At the r2SCAN-D4/SMD//B3LYP-D4 level, the wet-etch step in which aqueous HF<sub>2</sub>⁻ breaks the Si-Ge bond of the SiGe cluster model SiH(GeH<sub>3</sub>)(SiH<sub>3</sub>)-GeH<sub>3</sub> (3 further explicit waters, etchant at 1 mol/L, associative path) (remark: this method missed its lab check; the change with temperature is unreliable; ωB97M-V's barriers for Ge and SiGe are far above those from measured etch rates) shows a log10(k<sub>Eyring</sub>/s⁻¹) per bond at 80 °C with 1 mol/L etchant of -2.3. At the PBEsol ΔSCF on r2SCAN+rVV10 geometries level, an O atom (bonded to H and O, and to Ti of the surface) of intact adsorbed H2O2 on clean C54-TiSi<sub>2</sub>(001) slab (coverage 0.64 per nm²) (remark: its lab check passed, but had no case like this; the thin slab distorts; the surface is metastable, as it has a lower form; at best metastable, as a reacted form is lower) shows a binding energy of the O 1s photoemission line (zero at the Fermi level, calibrated using one measured line) of 533.14 eV.